First-principles data

compound & symmetry & case & functional & remark & result \\
\hline
rhombohedral ordered GeS0.5Se0.5 & R-3m, rhombohedral & under 2 GPa pressure & PBE+SOC & - & volume 21 Å³ per atom \\
Ta3VO10 & Amm2 & - & PET-MAD-S 1.6 (machine-learned potential) & without LO-TO splitting & highest zone-center phonon 1021 cm⁻¹ \\